Compound; Symmetry; System; Functional; Result
orthorhombic nickel arsenate; -; (130) surface; r2SCAN; "adsorption energy of H2O on a metal or metalloid ion -1.48 eV; adsorption energy of CO on a metal or metalloid ion -0.99 eV; adsorption energy of CO on a metal or metalloid ion less that of H2O 0.49 eV"
RaV4O10; P-1; (001) surface; r²SCAN+U; "adsorption energy of H2O on a metal or metalloid ion -0.53 eV; adsorption energy of NH3 on a metal or metalloid ion -0.65 eV; adsorption energy of H2O on a metal or metalloid ion less that of NH3 0.12 eV"
sodium zinc orthosilicate (Na2ZnSiO4); Pc; (010) surface, on: cation; r2SCAN; "adsorption energy of H2O on a metal or metalloid ion -0.99 eV; adsorption energy of NH3 on a metal or metalloid ion -0.89 eV; adsorption energy of H2O on a metal or metalloid ion less that of NH3 -0.09 eV"
Fe2Ge3O8; C2/m; (100) surface; r²SCAN+U; "adsorption energy of H2O on a metal or metalloid ion -0.86 eV; adsorption energy of CO on a metal or metalloid ion -0.73 eV; adsorption energy of CO on a metal or metalloid ion less that of H2O 0.13 eV"